r2SCAN predicts that Mg2IrZn (Cmcm) has a number of electrons in occupied 5d states per Ir atom of 8.7, an EF-referenced center of mass of the occupied Ir 5d partial DOS of -2.39 eV, a number of electrons in occupied 3d states per Zn atom of 10 and an EF-referenced center of mass of the occupied Zn 3d partial DOS of -7.61 eV.
r2SCAN+rVV10 predicts that C10H20O3S2 (#2) has a number of electrons in occupied 3p states per S atom of 4.0 and an occupied S 3p band center relative to the valence band maximum of -2.25 eV.
r2SCAN predicts that Sr3PdIrO6 (#15) has a number of electrons in occupied 4d states per Pd atom of 8.6, an occupied Pd 4d band center relative to the valence band maximum of -2.94 eV, a number of electrons in occupied 5d states per Ir atom of 6.7, an occupied Ir 5d band center relative to the valence band maximum of -3.63 eV, a number of electrons in occupied 2p states per O atom of 5.1 and an occupied O 2p band center relative to the valence band maximum of -3.86 eV.
r2SCAN gives Rb2TlAlF6 (#225) a number of electrons in occupied 4p states per Rb atom of 6.0, an occupied Rb 4p band center relative to the valence band maximum of -8.84 eV, a number of electrons in occupied 6s states per Tl atom of 1.8, an occupied Tl 6s band center relative to the valence band maximum of -1.65 eV, a number of electrons in occupied 6p states per Tl atom of 0.5 and an occupied Tl 6p band center relative to the valence band maximum of -3.89 eV.
r2SCAN+U gives K2Na2NbW3O12 (#25) a number of electrons in occupied 2p states per O atom of 4.9 and an EF-referenced center of mass of the occupied O 2p partial DOS of -5.23 eV.
r2SCAN+rVV10 gives C22H16N6O10Zn (P-1) a number of electrons in occupied 3d states per Zn atom of 10, an occupied Zn 3d band center relative to the valence band maximum of -4.40 eV, a number of electrons in occupied 2p states per C atom of 2.6, an occupied C 2p band center relative to the valence band maximum of -4.94 eV, a number of electrons in occupied 2p states per O atom of 4.6 and an occupied O 2p band center relative to the valence band maximum of -3.32 eV.
r2SCAN+rVV10 predicts that FrK2Cu3As2 (#166) has a number of electrons in occupied 3p states per K atom of 6.0, an occupied K 3p band center relative to the valence band maximum of -14.55 eV, a number of electrons in occupied 3d states per Cu atom of 9.8, an occupied Cu 3d band center relative to the valence band maximum of -1.96 eV, a number of electrons in occupied 4s states per As atom of 1.7 and an occupied As 4s band center relative to the valence band maximum of -10.21 eV.
r2SCAN gives Sr2CoScPO3 (#129) a number of electrons in occupied 2p states per O atom of 5.2 and an EF-referenced center of mass of the occupied O 2p partial DOS of -4.05 eV.